Relaxed structures from a DFT study of Re on Ta's site at the 1/2⟨111⟩ screw dislocation in Ta (Im-3m)

They can include metastable forms and reference structures, such as a clean host or a free molecule. Learned potentials proposed many of the starting structures, and made any amorphous part.

The defect in the dipole's cell (ReTa404), relaxed in PBEsol with the first 222 atoms held:
405
Lattice="20.1175 -20.9409 1.3583 20.1175 20.9409 -1.3583 0 0 8.5265" pbc="T T T"
Ta 20.804 17.443 -1.094
Ta 27.516 10.471 -0.531
Ta 23.479 8.151 -0.363
Ta 23.48 12.792 -0.355
Ta 19.458 5.823 -0.274
Ta 19.456 10.471 -0.34
Ta 19.476 1.164 -0.065
Ta 19.476 19.778 -0.01
Ta 15.485 -1.178 0.117
Ta 10.098 3.543 0.249
Ta 4.705 -1.177 0.336
Ta 30.211 5.833 0.265
Ta 11.452 -3.509 0.509
Ta 26.17 8.152 0.489
Ta 26.17 12.791 0.496
Ta 11.443 -8.153 0.598
Ta 18.118 8.146 0.607
Ta 22.138 10.472 0.596
Ta 8.746 1.156 0.714
Ta 4.737 3.485 0.741
Ta 22.137 5.828 0.661
Ta 22.138 15.115 0.682
Ta 18.129 3.491 0.756
Ta 7.401 -5.836 0.891
Ta 14.124 1.143 0.868
Ta 18.154 -1.172 1.024
Ta 32.905 5.837 1.008
Ta 18.167 -15.114 1.217
Ta 3.366 -3.504 1.169
Ta 7.351 -1.213 1.179
Ta 18.167 -10.471 1.303
Ta 14.141 -3.52 1.258
Ta 28.863 8.154 1.301
Ta 14.135 -12.79 1.402
Ta 14.135 -8.151 1.41
Ta 3.385 1.16 1.489
Ta 12.771 3.489 1.484
Ta 24.823 5.833 1.543
Ta 24.824 10.471 1.48
Ta 10.094 -10.47 1.628
Ta 10.095 -5.832 1.634
Ta 10.096 -1.192 1.639
Ta 16.785 5.818 1.579
Ta 20.797 8.15 1.568
Ta 20.796 12.794 1.581
Ta 24.825 15.109 1.56
Ta 20.803 3.499 1.711
Ta 20.804 17.443 1.748
Ta 16.803 1.158 1.829
Ta 20.829 -19.777 1.908
Ta 7.421 3.49 1.853
Ta 6.049 -3.521 2.023
Ta 16.822 -17.436 2.087
Ta 20.845 -15.119 2.147
Ta 16.823 -3.507 2.117
Ta 12.84 -1.213 2.105
Ta 31.56 8.154 2.078
Ta 16.825 -12.791 2.253
Ta 16.826 -8.151 2.261
Ta 2.035 -1.172 2.281
Ta 27.516 10.471 2.311
Ta 12.789 -10.47 2.43
Ta 12.789 -5.837 2.379
Ta 6.066 1.143 2.444
Ta 27.517 5.838 2.362
Ta 38.271 1.172 2.46
Ta 23.479 8.151 2.48
Ta 19.456 10.471 2.502
Ta 23.48 12.792 2.488
Ta 11.444 1.152 2.59
Ta 15.453 3.483 2.594
Ta 19.458 5.823 2.568
Ta 8.746 -8.153 2.663
Ta 8.739 -3.509 2.764
Ta 19.476 1.164 2.777
Ta 19.476 19.778 2.833
Ta 19.501 -17.442 2.993
Ta 15.485 -1.178 2.959
Ta 10.098 3.543 3.091
Ta 30.211 5.833 3.107
Ta 15.48 -15.108 3.181
Ta 19.509 -12.793 3.16
Ta 15.482 -5.833 3.197
Ta 4.705 -1.177 3.178
Ta 15.481 -10.47 3.261
Ta 26.17 8.152 3.331
Ta 26.17 12.791 3.339
Ta 11.443 -8.153 3.44
Ta 11.452 -3.509 3.352
Ta 18.118 8.146 3.449
Ta 22.138 10.472 3.438
Ta 22.137 5.828 3.503
Ta 22.138 15.115 3.524
Ta 8.746 1.156 3.556
Ta 4.737 3.485 3.583
Ta 18.129 3.491 3.598
Ta 7.401 -5.836 3.733
Ta 14.124 1.143 3.71
Ta 32.905 5.837 3.85
Ta 22.175 -17.45 3.944
Ta 18.154 -1.172 3.866
Ta 3.366 -3.504 4.011
Ta 7.351 -1.213 4.021
Ta 18.167 -15.114 4.059
Ta 18.167 -10.471 4.145
Ta 14.141 -3.52 4.1
Ta 28.863 8.154 4.143
Ta 14.135 -12.79 4.245
Ta 14.135 -8.151 4.252
Ta 3.385 1.16 4.331
Ta 12.771 3.489 4.326
Ta 24.824 10.471 4.322
Ta 16.785 5.818 4.422
Ta 24.823 5.833 4.386
Ta 20.797 8.15 4.41
Ta 20.796 12.794 4.423
Ta 24.825 15.109 4.402
Ta 10.094 -10.47 4.47
Ta 10.095 -5.832 4.476
Ta 10.096 -1.192 4.481
Ta 20.803 3.499 4.553
Ta 20.804 17.443 4.59
Ta 16.803 1.158 4.671
Ta 7.421 3.49 4.695
Ta 20.829 -19.777 4.751
Ta 16.822 -17.436 4.93
Ta 6.049 -3.521 4.865
Ta 12.84 -1.213 4.947
Ta 31.56 8.154 4.92
Ta 20.845 -15.119 4.989
Ta 16.823 -3.507 4.959
Ta 16.824 -12.791 5.095
Ta 16.826 -8.151 5.103
Ta 2.035 -1.172 5.123
Ta 12.789 -5.837 5.221
Ta 27.517 5.837 5.204
Ta 27.516 10.471 5.153
Ta 12.789 -10.47 5.272
Ta 6.066 1.143 5.286
Ta 38.271 1.172 5.302
Ta 23.479 8.151 5.322
Ta 19.456 10.471 5.344
Ta 23.48 12.792 5.33
Ta 11.444 1.152 5.432
Ta 15.453 3.483 5.436
Ta 19.458 5.823 5.41
Ta 8.746 -8.153 5.505
Ta 8.739 -3.509 5.606
Ta 19.476 1.164 5.619
Ta 19.476 19.778 5.675
Ta 19.501 -17.442 5.835
Ta 15.485 -1.178 5.801
Ta 10.098 3.543 5.934
Ta 30.211 5.833 5.949
Ta 15.48 -15.108 6.023
Ta 19.509 -12.793 6.002
Ta 15.482 -5.833 6.039
Ta 4.705 -1.177 6.02
Ta 15.481 -10.47 6.103
Ta 11.452 -3.509 6.194
Ta 26.17 8.152 6.173
Ta 26.17 12.791 6.181
Ta 11.443 -8.153 6.282
Ta 22.137 5.828 6.345
Ta 18.118 8.146 6.291
Ta 22.138 10.472 6.28
Ta 8.746 1.156 6.398
Ta 4.736 3.485 6.425
Ta 18.129 3.491 6.441
Ta 22.138 15.115 6.365
Ta 7.401 -5.836 6.575
Ta 14.124 1.143 6.553
Ta 18.154 -1.172 6.708
Ta 32.905 5.837 6.692
Ta 22.175 -17.45 6.786
Ta 18.167 -15.114 6.901
Ta 3.366 -3.504 6.854
Ta 14.141 -3.52 6.942
Ta 7.351 -1.213 6.863
Ta 18.167 -10.471 6.987
Ta 28.863 8.154 6.985
Ta 14.135 -12.79 7.087
Ta 14.135 -8.151 7.094
Ta 3.385 1.16 7.173
Ta 12.771 3.489 7.168
Ta 24.823 5.833 7.227
Ta 24.824 10.471 7.163
Ta 24.825 15.109 7.244
Ta 10.094 -10.47 7.313
Ta 10.095 -5.832 7.318
Ta 10.096 -1.192 7.323
Ta 16.785 5.818 7.263
Ta 20.797 8.15 7.252
Ta 20.796 12.794 7.264
Ta 20.803 3.499 7.395
Ta 16.803 1.158 7.513
Ta 7.421 3.49 7.536
Ta 20.829 -19.777 7.593
Ta 6.049 -3.521 7.707
Ta 16.822 -17.436 7.772
Ta 20.845 -15.119 7.831
Ta 16.823 -3.507 7.802
Ta 12.839 -1.213 7.789
Ta 31.56 8.154 7.762
Ta 16.824 -12.791 7.938
Ta 16.826 -8.151 7.946
Ta 2.035 -1.172 7.965
Ta 27.517 5.838 8.046
Ta 12.789 -10.47 8.114
Ta 12.789 -5.837 8.063
Ta 6.066 1.143 8.128
Ta 38.271 1.173 8.144
Ta 8.746 -8.153 8.347
Ta 11.444 1.152 8.274
Ta 15.453 3.483 8.277
Ta 8.739 -3.509 8.448
Ta 19.501 -17.442 8.678
Ta 19.508 -12.793 8.845
Ta 15.48 -15.108 8.865
Ta 15.481 -10.47 8.946
Ta 15.482 -5.833 8.882
Ta 22.175 -17.45 9.629
Ta 11.427 10.478 -0.602
Ta 15.442 8.145 -0.408
Ta 15.439 12.801 -0.396
Ta 23.483 3.506 -0.219
Ta 19.459 15.12 -0.25
Ta 34.256 3.521 -0.125
Ta 6.076 5.818 -0.018
Ta 30.208 1.187 0.264
Ta 10.093 8.154 0.264
Ta 27.558 -3.554 0.415
Ta 36.918 -1.16 0.407
Ta 14.114 5.817 0.529
Ta 14.099 10.474 0.475
Ta 26.166 3.517 0.639
Ta 18.117 12.797 0.619
Ta 32.954 1.213 0.721
Ta 31.511 -5.829 0.768
Ta 18.129 17.451 0.794
Ta 22.154 1.17 0.876
Ta 26.19 -1.157 1.033
Ta 22.181 -3.491 1.148
Ta 8.75 5.829 1.103
Ta 18.17 -5.827 1.239
Ta 35.565 -3.486 1.151
Ta 31.557 -1.163 1.17
Ta 22.19 -12.795 1.279
Ta 22.192 -8.143 1.296
Ta 26.207 -10.458 1.418
Ta 26.174 -5.817 1.391
Ta 28.853 3.508 1.389
Ta 12.771 8.145 1.367
Ta 12.766 12.802 1.376
Ta 16.777 10.473 1.511
Ta 30.216 -8.151 1.645
Ta 35.6 1.177 1.561
Ta 16.782 15.125 1.602
Ta 30.21 -3.533 1.663
Ta 24.824 1.176 1.781
Ta 34.219 -5.815 1.903
Ta 20.831 -1.164 1.965
Ta 31.566 3.508 1.977
Ta 20.851 -10.47 2.239
Ta 20.846 -5.821 2.178
Ta 24.861 -3.484 2.154
Ta 28.858 -1.163 2.172
Ta 11.441 5.826 2.249
Ta 11.429 10.473 2.245
Ta 24.866 -12.795 2.291
Ta 24.868 -8.142 2.311
Ta 34.236 -1.145 2.289
Ta 28.857 -5.824 2.442
Ta 15.443 8.144 2.434
Ta 15.442 12.799 2.444
Ta 28.872 -10.461 2.5
Ta 27.466 1.211 2.634
Ta 23.483 3.506 2.623
Ta 19.458 15.12 2.592
Ta 34.256 3.52 2.718
Ta 6.076 5.816 2.824
Ta 32.882 -3.493 2.882
Ta 23.506 -1.158 2.913
Ta 19.503 -3.498 3.032
Ta 23.521 -15.122 3.133
Ta 30.207 1.193 3.107
Ta 10.094 8.148 3.107
Ta 23.528 -10.47 3.227
Ta 19.51 -8.149 3.174
Ta 23.52 -5.818 3.175
Ta 36.919 -1.159 3.249
Ta 27.538 -3.5 3.261
Ta 14.103 10.472 3.319
Ta 27.535 -12.794 3.36
Ta 27.539 -8.134 3.373
Ta 14.114 5.817 3.372
Ta 26.165 3.521 3.482
Ta 18.118 12.796 3.461
Ta 31.545 -5.823 3.625
Ta 32.954 1.213 3.563
Ta 18.13 17.452 3.636
Ta 22.152 1.173 3.718
Ta 26.184 -1.147 3.876
Ta 8.749 5.829 3.947
Ta 22.178 -3.489 3.99
Ta 35.568 -3.482 3.993
Ta 31.553 -1.164 4.014
Ta 22.188 -12.795 4.121
Ta 22.189 -8.145 4.14
Ta 18.17 -5.827 4.082
Ta 26.203 -5.815 4.227
Ta 28.854 3.51 4.232
Ta 12.769 8.149 4.209
Ta 12.766 12.798 4.219
Ta 26.203 -10.467 4.263
Ta 35.601 1.179 4.404
Ta 16.778 10.472 4.355
Ta 16.786 15.125 4.443
Ta 30.208 -8.136 4.481
Ta 30.202 -3.549 4.499
Ta 24.821 1.179 4.622
Ta 34.232 -5.814 4.746
Ta 20.832 -1.165 4.809
Ta 31.567 3.508 4.82
Ta 20.851 -5.821 5.02
Ta 24.856 -3.487 4.995
Ta 28.862 -1.159 5.015
Ta 24.863 -12.799 5.131
Ta 20.852 -10.469 5.083
Ta 34.235 -1.145 5.132
Ta 11.441 5.828 5.092
Ta 11.425 10.482 5.089
Ta 24.866 -8.138 5.152
Ta 28.879 -10.461 5.342
Ta 15.442 8.145 5.277
Ta 15.439 12.801 5.288
Ta 28.872 -5.829 5.383
Ta 19.458 15.12 5.434
Ta 27.466 1.211 5.476
Ta 23.483 3.506 5.466
Ta 34.256 3.519 5.56
Ta 32.879 -3.492 5.723
Ta 6.077 5.818 5.667
Ta 23.508 -1.16 5.757
Ta 19.504 -3.499 5.875
Ta 10.094 8.154 5.949
Ta 23.521 -15.123 5.976
Ta 19.51 -8.149 6.017
Ta 23.534 -5.817 6.018
Ta 30.208 1.188 5.95
Ta 23.532 -10.468 6.071
Ta 27.532 -3.486 6.097
Ta 36.919 -1.16 6.092
Ta 27.536 -12.789 6.203
Ta 27.53 -8.151 6.21
Ta 14.114 5.816 6.214
Ta 14.1 10.474 6.159
Ta 26.166 3.519 6.325
Ta 18.116 12.796 6.303
Ta 32.95 1.208 6.405
Ta 31.573 -5.828 6.46
Ta 18.128 17.451 6.479
Ta 22.153 1.171 6.561
Ta 26.188 -1.148 6.721
Ta 22.182 -3.492 6.832
Ta 35.565 -3.485 6.835
Ta 8.749 5.83 6.788
Ta 18.169 -5.827 6.923
Ta 31.547 -1.174 6.854
Ta 22.189 -12.794 6.963
Ta 22.192 -8.143 6.979
Ta 26.205 -10.463 7.111
Ta 26.241 -5.818 7.085
Ta 28.853 3.506 7.075
Ta 12.769 8.149 7.051
Ta 12.762 12.803 7.061
Ta 35.599 1.176 7.246
Ta 16.777 10.472 7.196
Ta 30.187 -8.089 7.333
Ta 16.782 15.125 7.286
Ta 30.189 -3.604 7.352
Ta 24.825 1.175 7.467
Ta 34.226 -5.815 7.594
Ta 20.832 -1.165 7.651
Ta 31.566 3.506 7.662
Ta 24.866 -3.493 7.838
Ta 20.852 -10.469 7.924
Ta 20.851 -5.822 7.862
Ta 28.871 -1.184 7.862
Ta 11.44 5.828 7.934
Ta 24.865 -12.794 7.975
Ta 24.871 -8.136 7.995
Ta 34.233 -1.146 7.973
Ta 28.875 -10.451 8.185
Re 28.865 -5.828 8.175
Ta 27.471 1.201 8.319
Ta 32.874 -3.499 8.565
Ta 23.509 -1.161 8.6
Ta 19.505 -3.498 8.716
Ta 23.521 -15.123 8.818
Ta 23.531 -10.468 8.913
Ta 19.511 -8.149 8.859
Ta 23.524 -5.817 8.854
Ta 27.536 -12.788 9.045
Ta 27.559 -8.089 9.047

The defect in the dipole's cell (ReTa404), relaxed in PBEsol with the first 222 atoms held:
405
Lattice="20.1175 -20.9409 1.3583 20.1175 20.9409 -1.3583 0 0 8.5265" pbc="T T T"
Ta 20.804 17.443 -1.094
Ta 27.516 10.471 -0.531
Ta 15.443 8.143 -0.408
Ta 23.479 8.151 -0.363
Ta 15.443 12.799 -0.393
Ta 23.48 12.792 -0.355
Ta 19.456 10.471 -0.34
Ta 19.46 15.12 -0.248
Ta 34.257 3.521 -0.124
Ta 6.075 5.815 -0.018
Ta 19.476 19.778 -0.01
Ta 10.098 3.543 0.249
Ta 4.705 -1.177 0.336
Ta 36.921 -1.159 0.41
Ta 11.452 -3.509 0.509
Ta 14.115 5.815 0.529
Ta 26.17 8.152 0.489
Ta 14.104 10.471 0.475
Ta 26.17 12.791 0.496
Ta 11.443 -8.153 0.598
Ta 18.118 8.146 0.607
Ta 22.138 10.472 0.596
Ta 18.118 12.797 0.62
Ta 8.746 1.156 0.714
Ta 4.737 3.485 0.741
Ta 22.138 15.115 0.682
Ta 18.13 17.451 0.797
Ta 7.401 -5.836 0.891
Ta 14.124 1.143 0.868
Ta 32.905 5.837 1.008
Ta 8.749 5.826 1.104
Ta 18.167 -15.114 1.217
Ta 3.366 -3.504 1.169
Ta 7.351 -1.213 1.179
Ta 28.863 8.154 1.301
Ta 14.135 -12.79 1.402
Ta 14.135 -8.151 1.41
Ta 12.771 8.145 1.365
Ta 3.385 1.16 1.489
Ta 12.771 3.489 1.484
Ta 16.779 10.472 1.513
Ta 24.824 10.471 1.48
Ta 10.094 -10.47 1.628
Ta 10.095 -5.832 1.634
Ta 10.096 -1.192 1.639
Ta 35.601 1.178 1.563
Ta 16.785 5.818 1.579
Ta 20.797 8.15 1.568
Ta 20.796 12.794 1.581
Ta 16.786 15.125 1.607
Ta 24.825 15.109 1.56
Ta 20.804 17.443 1.748
Ta 20.829 -19.777 1.908
Ta 7.421 3.49 1.853
Ta 6.049 -3.521 2.023
Ta 16.822 -17.436 2.087
Ta 20.845 -15.119 2.147
Ta 12.84 -1.213 2.105
Ta 31.56 8.154 2.078
Ta 11.442 5.825 2.249
Ta 16.825 -12.791 2.253
Ta 2.035 -1.172 2.281
Ta 27.516 10.471 2.311
Ta 12.789 -10.47 2.43
Ta 12.789 -5.837 2.379
Ta 6.066 1.143 2.444
Ta 15.443 8.143 2.435
Ta 15.443 12.799 2.449
Ta 38.271 1.172 2.46
Ta 23.479 8.151 2.48
Ta 19.456 10.471 2.502
Ta 23.48 12.792 2.488
Ta 11.444 1.152 2.59
Ta 15.453 3.483 2.594
Ta 19.46 15.12 2.594
Ta 8.746 -8.153 2.663
Ta 34.257 3.521 2.718
Ta 8.739 -3.509 2.764
Ta 6.075 5.815 2.825
Ta 19.476 19.778 2.833
Ta 19.501 -17.442 2.993
Ta 23.519 -15.124 3.134
Ta 10.098 3.543 3.091
Ta 15.48 -15.108 3.181
Ta 4.705 -1.177 3.178
Ta 15.481 -10.47 3.261
Ta 36.921 -1.159 3.252
Ta 26.17 8.152 3.331
Ta 14.104 10.471 3.317
Ta 26.17 12.791 3.339
Ta 11.443 -8.153 3.44
Ta 11.452 -3.509 3.352
Ta 14.115 5.815 3.371
Ta 18.118 8.146 3.449
Ta 22.138 10.472 3.438
Ta 18.118 12.796 3.462
Ta 22.138 15.115 3.524
Ta 8.746 1.156 3.556
Ta 4.737 3.485 3.583
Ta 18.13 17.451 3.639
Ta 7.401 -5.836 3.733
Ta 14.124 1.143 3.71
Ta 32.905 5.837 3.85
Ta 22.175 -17.45 3.944
Ta 8.749 5.826 3.946
Ta 3.366 -3.504 4.011
Ta 7.351 -1.213 4.021
Ta 18.167 -15.114 4.059
Ta 28.863 8.154 4.143
Ta 14.135 -12.79 4.245
Ta 12.771 8.145 4.207
Ta 14.135 -8.151 4.252
Ta 3.385 1.16 4.331
Ta 12.771 3.489 4.326
Ta 24.824 10.471 4.322
Ta 35.601 1.178 4.405
Ta 16.785 5.818 4.422
Ta 20.797 8.15 4.41
Ta 16.779 10.472 4.355
Ta 20.796 12.794 4.423
Ta 16.786 15.125 4.449
Ta 24.825 15.109 4.402
Ta 10.094 -10.47 4.47
Ta 10.095 -5.832 4.476
Ta 10.096 -1.192 4.481
Ta 20.804 17.443 4.59
Ta 7.421 3.49 4.695
Ta 20.829 -19.777 4.751
Ta 16.822 -17.436 4.93
Ta 6.049 -3.521 4.865
Ta 12.84 -1.213 4.947
Ta 31.56 8.154 4.92
Ta 20.845 -15.119 4.989
Ta 16.824 -12.791 5.095
Ta 2.035 -1.172 5.123
Ta 11.441 5.825 5.091
Ta 12.789 -5.837 5.221
Ta 27.516 10.471 5.153
Ta 12.789 -10.47 5.272
Ta 6.066 1.143 5.286
Ta 38.271 1.172 5.302
Ta 15.443 8.143 5.277
Ta 23.479 8.151 5.322
Ta 19.456 10.471 5.344
Ta 15.443 12.799 5.292
Ta 23.48 12.792 5.33
Ta 11.444 1.152 5.432
Ta 15.453 3.483 5.436
Ta 19.46 15.12 5.436
Ta 8.746 -8.153 5.505
Ta 8.739 -3.509 5.606
Ta 34.257 3.521 5.56
Ta 6.075 5.815 5.667
Ta 19.476 19.778 5.675
Ta 19.501 -17.442 5.835
Ta 10.098 3.543 5.934
Ta 15.48 -15.108 6.023
Ta 23.519 -15.124 5.976
Ta 4.705 -1.177 6.02
Ta 15.481 -10.47 6.103
Ta 36.921 -1.159 6.094
Ta 11.452 -3.509 6.194
Ta 14.115 5.815 6.213
Ta 26.17 8.152 6.173
Ta 14.104 10.471 6.159
Ta 26.17 12.791 6.181
Ta 11.443 -8.153 6.282
Ta 18.118 8.146 6.291
Ta 22.138 10.472 6.28
Ta 18.118 12.796 6.304
Ta 8.746 1.156 6.398
Ta 4.736 3.485 6.425
Ta 22.138 15.115 6.365
Ta 18.13 17.451 6.481
Ta 7.401 -5.836 6.575
Ta 14.124 1.143 6.553
Ta 32.905 5.837 6.692
Ta 22.175 -17.45 6.786
Ta 8.749 5.826 6.788
Ta 18.167 -15.114 6.901
Ta 3.366 -3.504 6.854
Ta 7.351 -1.213 6.863
Ta 12.771 8.145 7.049
Ta 28.863 8.154 6.985
Ta 14.135 -12.79 7.087
Ta 14.135 -8.151 7.094
Ta 3.385 1.16 7.173
Ta 35.601 1.178 7.247
Ta 12.771 3.489 7.168
Ta 16.779 10.472 7.197
Ta 24.824 10.471 7.163
Ta 24.825 15.109 7.244
Ta 10.094 -10.47 7.313
Ta 10.095 -5.832 7.318
Ta 10.096 -1.192 7.323
Ta 16.785 5.818 7.263
Ta 20.797 8.15 7.252
Ta 20.796 12.794 7.264
Ta 16.786 15.125 7.291
Ta 7.421 3.49 7.536
Ta 20.829 -19.777 7.593
Ta 6.049 -3.521 7.707
Ta 16.822 -17.436 7.772
Ta 20.845 -15.119 7.831
Ta 12.839 -1.213 7.789
Ta 31.56 8.154 7.762
Ta 16.824 -12.791 7.938
Ta 11.442 5.825 7.933
Ta 2.035 -1.172 7.965
Ta 12.789 -10.47 8.114
Ta 12.789 -5.837 8.063
Ta 6.066 1.143 8.128
Ta 38.271 1.173 8.144
Ta 8.746 -8.153 8.347
Ta 11.444 1.152 8.274
Ta 15.453 3.483 8.277
Ta 8.739 -3.509 8.448
Ta 19.501 -17.442 8.678
Ta 23.519 -15.124 8.819
Ta 15.48 -15.108 8.865
Ta 15.481 -10.47 8.946
Ta 22.175 -17.45 9.629
Ta 11.428 10.474 -0.603
Ta 19.46 5.821 -0.274
Ta 23.483 3.499 -0.214
Ta 19.483 1.159 -0.063
Ta 15.488 -1.179 0.119
Ta 30.209 1.191 0.25
Ta 30.209 5.832 0.265
Ta 10.094 8.148 0.263
Ta 27.475 -3.482 0.378
Ta 27.53 -8.136 0.529
Ta 26.164 3.513 0.647
Ta 32.952 1.212 0.719
Ta 22.138 5.825 0.662
Ta 31.549 -5.824 0.788
Ta 18.132 3.488 0.756
Ta 22.157 1.16 0.874
Ta 18.161 -1.175 1.028
Ta 26.187 -1.133 1.05
Ta 18.173 -5.824 1.241
Ta 22.163 -3.491 1.164
Ta 35.568 -3.484 1.158
Ta 31.556 -1.158 1.181
Ta 22.188 -12.793 1.277
Ta 18.17 -10.47 1.302
Ta 22.195 -8.131 1.281
Ta 14.142 -3.52 1.259
Ta 26.2 -10.462 1.422
Ta 26.193 -5.818 1.373
Ta 28.853 3.51 1.393
Ta 12.768 12.799 1.376
Ta 24.823 5.831 1.545
Ta 30.205 -8.142 1.632
Ta 30.192 -3.542 1.626
Ta 20.806 3.494 1.712
Ta 16.806 1.157 1.829
Ta 24.817 1.169 1.789
Ta 34.229 -5.815 1.913
Ta 20.838 -1.166 1.97
Ta 31.567 3.509 1.976
Ta 16.824 -3.506 2.122
Ta 24.847 -3.477 2.099
Ta 28.854 -1.155 2.142
Ta 20.852 -10.466 2.236
Ta 20.852 -5.819 2.175
Ta 11.43 10.471 2.24
Ta 24.863 -12.796 2.29
Ta 16.828 -8.149 2.261
Ta 24.859 -8.135 2.302
Ta 34.239 -1.143 2.297
Ta 27.516 5.836 2.365
Ta 28.875 -10.47 2.501
Ta 28.858 -5.82 2.485
Ta 23.482 3.504 2.626
Ta 19.46 5.821 2.567
Ta 27.466 1.214 2.658
Ta 19.478 1.163 2.778
Ta 32.881 -3.49 2.884
Ta 23.508 -1.165 2.917
Ta 19.504 -3.499 3.041
Ta 15.486 -1.178 2.961
Ta 30.212 1.191 3.092
Ta 30.21 5.833 3.108
Ta 10.093 8.148 3.106
Ta 19.51 -12.791 3.159
Ta 23.527 -10.468 3.223
Ta 19.51 -8.147 3.169
Ta 15.483 -5.833 3.199
Ta 23.525 -5.806 3.151
Ta 27.523 -3.486 3.237
Ta 27.534 -12.795 3.362
Ta 27.531 -8.141 3.374
Ta 26.162 3.519 3.49
Ta 22.138 5.828 3.504
Ta 31.555 -5.828 3.63
Ta 32.954 1.213 3.561
Ta 18.129 3.49 3.599
Ta 22.152 1.169 3.719
Ta 18.156 -1.173 3.872
Ta 26.177 -1.155 3.89
Ta 22.189 -3.491 3.997
Ta 35.569 -3.485 3.999
Ta 31.559 -1.155 4.024
Ta 22.188 -12.795 4.12
Ta 18.168 -10.471 4.145
Ta 22.188 -8.143 4.125
Ta 18.17 -5.827 4.085
Ta 14.143 -3.52 4.102
Ta 26.189 -5.804 4.207
Ta 28.851 3.505 4.235
Ta 12.768 12.798 4.22
Ta 26.201 -10.468 4.266
Ta 24.823 5.83 4.389
Ta 30.208 -8.144 4.477
Ta 30.211 -3.543 4.47
Ta 24.821 1.172 4.631
Ta 20.803 3.499 4.552
Ta 16.806 1.157 4.673
Ta 34.23 -5.816 4.755
Ta 20.834 -1.17 4.812
Ta 31.566 3.509 4.818
Ta 20.851 -5.817 5.015
Ta 16.829 -3.507 4.964
Ta 24.855 -3.49 5.038
Ta 28.854 -1.155 4.984
Ta 24.863 -12.796 5.134
Ta 20.85 -10.47 5.077
Ta 16.828 -8.149 5.105
Ta 24.865 -8.134 5.144
Ta 34.24 -1.142 5.139
Ta 11.428 10.473 5.082
Ta 27.516 5.835 5.208
Ta 28.873 -10.466 5.341
Ta 28.855 -5.821 5.327
Ta 19.46 5.821 5.41
Ta 27.459 1.198 5.501
Ta 23.482 3.5 5.47
Ta 19.483 1.16 5.621
Ta 32.886 -3.491 5.726
Ta 15.488 -1.18 5.804
Ta 23.499 -1.154 5.752
Ta 19.519 -3.499 5.885
Ta 30.208 1.19 5.936
Ta 30.21 5.832 5.95
Ta 10.094 8.148 5.947
Ta 19.51 -12.791 6.002
Ta 19.514 -8.146 6.013
Ta 15.485 -5.832 6.041
Ta 23.514 -5.829 5.984
Ta 23.528 -10.464 6.067
Ta 27.547 -3.487 6.076
Ta 27.534 -12.793 6.204
Ta 27.527 -8.131 6.22
Ta 26.164 3.512 6.332
Ta 22.139 5.825 6.347
Ta 32.953 1.212 6.403
Ta 18.131 3.488 6.441
Ta 31.55 -5.823 6.473
Ta 22.156 1.164 6.565
Ta 18.161 -1.176 6.713
Ta 26.157 -1.197 6.748
Ta 35.568 -3.485 6.842
Ta 18.173 -5.825 6.925
Ta 14.142 -3.52 6.944
Ta 22.235 -3.497 6.854
Ta 31.558 -1.157 6.866
Ta 22.189 -12.793 6.962
Ta 18.169 -10.469 6.987
Ta 22.191 -8.14 6.973
Ta 26.201 -10.462 7.107
Ta 26.159 -5.751 7.056
Ta 28.85 3.504 7.078
Ta 12.767 12.798 7.06
Ta 24.823 5.829 7.23
Ta 30.205 -8.141 7.316
Ta 30.2 -3.54 7.32
Ta 20.807 3.493 7.396
Ta 16.807 1.156 7.515
Ta 24.824 1.158 7.475
Ta 34.227 -5.816 7.598
Ta 20.845 -1.174 7.655
Ta 31.565 3.509 7.661
Ta 16.828 -3.508 7.806
Re 24.846 -3.487 7.831
Ta 28.849 -1.157 7.826
Ta 20.852 -10.466 7.92
Ta 16.829 -8.149 7.946
Ta 20.857 -5.816 7.858
Ta 24.863 -12.794 7.975
Ta 24.862 -8.124 7.986
Ta 34.238 -1.143 7.981
Ta 27.515 5.834 8.05
Ta 28.873 -10.465 8.184
Ta 28.849 -5.811 8.169
Ta 27.464 1.205 8.335
Ta 32.879 -3.491 8.568
Ta 23.539 -1.218 8.595
Ta 19.509 -3.499 8.719
Ta 19.51 -12.792 8.844
Ta 23.543 -5.764 8.821
Ta 23.527 -10.463 8.909
Ta 19.513 -8.146 8.856
Ta 15.485 -5.833 8.883
Ta 27.533 -12.793 9.046
